{"compound": "gaseous TiCpBr2⁻", "system": "triplet, anion of: dibromo(cyclopentadienyl)titanium", "method": "ωB97X-D3(BJ)", "Hirshfeld charge on the Ti atom [e]": 0.14, "Hirshfeld charge on the cyclopentadienyl ligand [e]": -0.32, "Hirshfeld charge on each Br atom [e]": -0.41, "Hirshfeld spin population on the Ti atom": 1.73, "Hirshfeld spin population on the cyclopentadienyl ligand": 0.18, "Hirshfeld spin population on each Br atom": 0.05}
{"compound": "NbSi2 (niobium disilicide)", "space_group": "P6222", "system": "niobium-site vacancy", "method": "DFT (PBEsol)", "remark": "the same calculation in r2SCAN missed its lab check on diffusion in compounds", "effective formation energy (stoichiometric crystal at 300 °C) [eV]": 2.50}
{"compound": "O-covered Mo(110) (0.50 ML, threefold sites, 2×1)", "system": "Cl atom (bonded to 3 Mo of the surface) of reacted SiMe3Cl (split into C3H9Si (on O) and Cl (on Mo)), adsorption density 0.89 nm⁻²", "method": "PBEsol ΔSCF on r2SCAN+rVV10 geometries", "remark": "not checked against measurements; other products may be lower", "core-level Cl 2p3/2 binding-energy shift (relative to Cl bonded to Si in gaseous SiMe3Cl, after adding the adsorbate-free surface's work function) [eV]": -1.12}
{"compound": "zinc-blende GaAs", "space_group": "F-43m", "system": "I on As's site", "method": "HSE06 + a hydrogenic model with r2SCAN's band mass", "remark": "spin-orbit coupling matters here, and is left out", "transition level above valence band (+2/+1) [eV]": 1.33, "transition level below conduction band (+2/+1) [eV]": 0.02, "transition level above valence band (+1/0) [eV]": 1.36, "transition level below conduction band (+1/0) [eV]": 0.00}
{"compound": "LuRu3B2", "space_group": "P6/mmm", "system": "r2SCAN-relaxed structure", "method": "LAK + Boltzmann transport with a constant mean free path", "remark": "not checked against measurements", "transverse orbital magnetoresistance Δρ/ρ (averaged over three axes, with field times mean free path at 100 T nm) [%]": 1.5, "transverse orbital magnetoresistance Δρ/ρ (averaged over three axes, with field times mean free path at 1000 T nm) [%]": 37, "longitudinal orbital magnetoresistance Δρ/ρ (averaged over three axes, with field times mean free path at 100 T nm) [%]": 0.81, "longitudinal orbital magnetoresistance Δρ/ρ (averaged over three axes, with field times mean free path at 1000 T nm) [%]": 17}
{"compound": "a shorted capacitor of polar (Pca21) Hf0.5Zr0.5O2 (001) between W(110) electrodes", "system": "8 cation planes thick, ordered alloy, bcc W strained to fit the film, abrupt single-domain model, polarization counted from cubic fluorite, with 1 O removed for each outermost cation at its top interface", "method": "PBEsol on r2SCAN+rVV10 geometries", "remark": "not checked against measurements", "difference between the polarities in the two interfaces' mean electron barrier (polarized up minus down) [eV]": -0.69, "energy difference between the polarities (polarized up minus down) [J/m²]": 0.43}
{"compound": "interstitial O in amorphous In-Zn oxide (In:Zn = 5:1)", "system": "charge -2, as an oxide ion, with O bonded to Zn at 2.14 Å, In at 2.20 Å, In at 2.23 Å, In at 2.27 Å", "method": "DFT (r2SCAN)", "remark": "a learned potential made the glass", "highest harmonic wavenumber of the defect's atoms, with the host held [cm-1]": 456, "Bader charge of that O [e]": -1.30}
{"compound": "a-Al2O3 slab with 7.2 surface OH per nm²", "system": "reaction O-H* + GeH4 → O-GeH3* + H2, cell footprint 1.11 nm²", "method": "optB88-vdW//r2SCAN+rVV10", "remark": "r2SCAN+rVV10 missed its lab check on barriers; a higher saddle may lie on the way; a lower path may exist; includes a surface proton's move; one patch of a glass that a learned potential made; other bonds change too; the slab has a lower form", "activation barrier (from the adsorbed state) [eV]": 1.69}
{"compound": "O(2×2)/Ru(0001) surface with hcp-site O at 1/4 ML coverage", "system": "intact adsorbed H2O, adsorption density 0.99 nm⁻²", "method": "r2SCAN on r2SCAN+rVV10 geometries", "work function with the adsorbate [eV]": 4.67}
{"compound": "Cr_Se defect in a free-standing 2H-MoSe2 monolayer", "method": "dielectric-dependent range-separated hybrid r2SCAN", "most stable charge with Fermi level in mid gap [e]": 0.00, "highest stable charge [e]": 1, "lowest stable charge [e]": -1}
{"compound": "SiC (silicon carbide)", "space_group": "P63mc", "system": "selenium substituting for silicon at a double Shockley-type stacking fault on (0001), (6,2) in Zhdanov notation,, 4H stacking, Zhdanov indices ordered towards the Si face, total charge 0 e", "method": "HSE06 on r2SCAN geometries (VASP)", "remark": "not checked against measurements; a lower structure may be missing", "segregation energy (on the site nearest the fault plane, negative if bound, from the bulk's cubic site) [eV]": 0.040, "segregation energy (on the lowest site near the fault, negative if bound, from the bulk's cubic site) [eV]": 0.026}
{"compound": "a-HfO2 slab with 6.7 surface OH per nm²", "system": "bis(ethylcyclopentadienyl)ruthenium adsorbed on a full inhibitor layer of butylphosphonic acid (bound by BuPO3H2 + OH* → PC4H10O3* + H2O; 3.3 per nm²), cell footprint 1.19 nm²", "method": "transition-state theory on HSE06-D3(BJ)//r2SCAN+rVV10", "remark": "not checked against measurements; one patch of a glass that a learned potential made; with estimated vibrations", "Arrhenius activation energy of molecular desorption (250 °C) [eV]": 0.68, "log10 of the rate constant of molecular desorption in s⁻¹ (150 °C)": 10.2, "log10 of the rate constant of molecular desorption in s⁻¹ (250 °C)": 11.7, "log10 of the rate constant of molecular desorption in s⁻¹ (350 °C)": 12.8}
{"compound": "gaseous Cu(OH)(dmap)⁺", "system": "triplet, cation of: (1-dimethylamino-2-propoxo)(hydroxo)copper", "method": "ωB97M-V//ωB97X-D3(BJ)", "remark": "the singlet is spin-contaminated, so the true gap is probably about twice this; a ground state's spin is unsure; the ion is at best metastable", "electronic energy of the singlet relative to the triplet [eV]": 0.05}
{"compound": "aqueous conversion of [Bi(C2H3N3)(OH)(H2O)4]²⁺ (pentagonal pyramidal, singlet, ligand bound by 1 ring N, protonated at ring N) to [Bi(C2H3N3)(OH)(H2O)5]²⁺ (pentagonal bipyramidal, singlet, ligand bound by 1 ring N, protonated at ring N)", "system": "balanced by liquid water; ligand, in any protonation state: 1,2,4-triazole", "method": "ωB97M-V/SMD//B3LYP-D4 with no outer waters", "remark": "not checked against measurements", "standard Gibbs energy change at 25 °C [kJ/mol]": 19.3}
{"compound": "conversion of MoO(NH2)Cl3* and H* to MoO(NH2)Cl2* and HCl* on the mixed Mo–N termination of β-Mo2N(001)", "method": "RPBE//rev-vdW-DF2", "remark": "close to its periodic image, so may depend on the cell's size; probably too high; only an estimate, as no saddle converged", "activation barrier from the separately adsorbed reactants [eV]": 1.44}
{"compound": "adlayer of RuCp on Al-terminated RuAl(100)", "system": "1.61 nm² of surface per periodic cell", "method": "rev-vdW-DF2", "remark": "a forced packing, past saturation", "work function (5.0 per nm²) [eV]": 4.08, "mean Bader charge per adsorbate (5.0 per nm²) [e]": -1.30}
{"compound": "ZrO2 (zirconia)", "space_group": "Pca21", "system": "phosphorus incorporated on the zirconium sublattice, chemical potentials referenced to the elemental phases", "method": "rev-vdW-DF2 with HSE06 band edges", "remark": "not checked against measurements", "formation energy with Fermi level in mid gap [eV]": 6.54, "most stable charge with Fermi level in mid gap [e]": 1}
{"compound": "amorphous gallium zinc oxide with an atomic Ga:Zn ratio of 1:5", "system": "Zn atom (bonded to 4 O at 1.91 to 2.01 Å), pristine, quenched model 2", "method": "DFT (r2SCAN)", "remark": "such values missed their lab check; a learned potential made the glass", "quadrupole coupling C_Q of ⁶⁷Zn [MHz]": 14.0, "field-gradient asymmetry η": 0.49}
{"compound": "V_O–Cl complex near the a-HfO2/a-In2O3 interface", "system": "in the amorphous HfO2, 1.0 Å away from interface 1", "method": "hybrid DFT (HSE06)", "remark": "one site in one model; a lower structure may be missing; not checked against measurements", "passivation reaction energy (negative if exothermic) exchanging atoms with Cl2 molecules (Fermi level at mid-gap of amorphous In2O3) [eV]": -0.50, "passivation reaction energy (negative if exothermic) from HCl, releasing 1/2 H2 (Fermi level at mid-gap of amorphous In2O3) [eV]": 0.48}
{"compound": "Al (aluminum)", "space_group": "Fm-3m", "system": "fully relaxed (110)[1-10] shear deformation", "method": "DFT (r2SCAN)", "remark": "past the first instability in r2SCAN", "stiffness of the softest long-wavelength acoustic wave (at 20% shear strain) [GPa]": 2.5}
{"compound": "thermal ALD of Ir on Ir(111) from Ir(C2H4)2(acac), then NH3, then H2", "system": "doses: 10 Pa for 2 s then 100 Pa for 10 s then 100 Pa for 10 s, with 5 s purges, acac: acetylacetonate", "method": "a mean-field microkinetic model on optB88-vdW//rev-vdW-DF2 (worse than guessing on published processes)", "remark": "this model missed its lab check; the model has no sink for the precursor's carbon, so any that stays limits growth; no growth of Ir, with solid C favoured; that may be false, as this functional puts deposition too far uphill; not yet steady", "net Ir growth per cycle (100 °C) [atoms/nm²]": 0.040}
{"compound": "Co(0001), with a full layer of H in fcc hollows", "system": "band of the in-plane vibration of H bonded to three Co (mixed with the up-and-down vibration of H bonded to three Co; the highest in wavenumber of 4 such; 6 modes per cell), cell covering 0.8 square nanometres", "method": "r2SCAN+rVV10", "remark": "such values missed their lab check in r2SCAN+rVV10", "harmonic wavenumber of the band's lowest mode [cm-1]": 1172, "harmonic wavenumber of the band's highest mode [cm-1]": 1179}
{"compound": "interstitially incorporated Mo in amorphous HfAl2O5", "system": "mean over the most stable site of each cell", "method": "DD-PBE0 on r2SCAN geometries", "remark": "not checked against measurements; a learned potential made the glass; charge or spin leaves the guest in some cells", "transition level above valence band (+2/+1) [eV]": 5.02, "transition level above valence band (+1/0) [eV]": 5.07}
{"compound": "a 4-layer stack of WS2 in AbA BcB CbC BcB stacking", "system": "sites lettered from the bottom, anions in capitals", "method": "HSE06 on r2SCAN+rVV10 geometries", "remark": "not checked against measurements", "share of the conduction band minimum on layer 1 from the bottom [%]": 100, "share of the conduction band minimum on layer 2 from the bottom [%]": 0.00, "share of the conduction band minimum on layer 3 from the bottom [%]": 0.00, "share of the conduction band minimum on layer 4 from the bottom [%]": 0.00}
{"compound": "gas-phase dissociative ionization e⁻ + Fe(C4H6)(CO)2 → Fe(CO)2 + 1,3-C4H6⁺ + 2 e⁻", "system": "ligand: butadiene", "method": "r2SCAN-D4//ωB97X-D3(BJ)", "remark": "not checked against measurements; a ground state's spin is unsure", "thermochemical threshold energy at 0 K [eV]": 11.25}
{"compound": "the gas-phase reaction Pd(CO)4 → Pd(CO)3 + CO", "method": "PBE0-D3(BJ)", "remark": "not checked against measurements", "bond dissociation enthalpy at 298 K [kJ/mol]": 46.4, "reaction entropy at 298 K and 1 bar [J/(mol K)]": 149}
{"compound": "amorphous In-Ga oxide (In:Ga = 1:1)", "system": "In atom (bonded to 6 O; 2.66 Å from the defect) at interstitial H (charge +1; as a hydroxyl; nearest metals In at 2.7 Å, In at 2.7 Å, Ga at 2.8 Å, In at 2.8 Å and In at 2.9 Å)", "method": "LAK on r2SCAN geometries", "remark": "such values missed their lab check, which had only other elements; a learned potential made the glass; includes a lasting rearrangement of the glass", "quadrupole coupling C_Q of ¹¹⁵In [MHz]": -220}
{"compound": "aqueous [Zr(C2O4)(OH)3(H2O)]⁻", "system": "distorted octahedral, singlet, ligand bound by 2 carboxyl O; ligand, in any protonation state: oxalate", "method": "ωB97M-V/SMD//B3LYP-D4 with no outer waters", "HOMO energy [eV]": -9.884, "LUMO energy (may be a diffuse state) [eV]": 0.720, "continuum solvation energy [kJ/mol]": -334.9, "dipole moment (about the center of mass) [D]": 11.63}
{"compound": "the gas-phase reaction TiI(NMe2)3 → TiI(NMe2)2 + NMe2", "method": "ωB97M(2)//PBE0-D3(BJ)", "remark": "not checked against measurements", "bond dissociation enthalpy at 298 K [kJ/mol]": 352.8}
{"compound": "Kr + Ru system (two neutral atoms in free space)", "system": "most stable electronic state found within the spin-unrestricted approach", "method": "scalar-relativistic ωB97M-V", "remark": "unlike r2SCAN's", "net number of unpaired spins (0.3 Å apart)": 2, "net number of unpaired spins (0.4 Å apart)": 0.00, "net number of unpaired spins (2.4 Å apart)": 2}
{"compound": "reaction W(Cp)* + H* → W* + CpH* on W(110)", "method": "RPBE//rev-vdW-DF2", "remark": "this method puts whole depositions too far uphill", "reaction energy (each species adsorbed separately) [eV]": 1.14}
{"compound": "amorphous In2O3 (a-In2O3)", "system": "In atom (with a share of the trapped electrons; neighbours O at 2.08, 2.11, 2.19 and 2.45 Å; nearest metal In at 2.73 Å; 3.54 Å from the defect) at interstitial H (charge -1; as a hydroxyl; nearest metals In at 2.6 Å, In at 2.7 Å, In at 2.8 Å, In at 2.9 Å and In at 3.0 Å)", "method": "LAK ΔSCF on r2SCAN geometries", "remark": "not checked against measurements; a learned potential made the glass; metals trap two of the electrons, and in HSE06 such forms are almost never as stable as charge +1; includes a lasting rearrangement of the glass; without the cell's charged background, about 0.2 eV higher per unit of positive charge", "core-level In 3d binding-energy shift (relative to its element's mean in the defect-free film) [eV]": -0.07}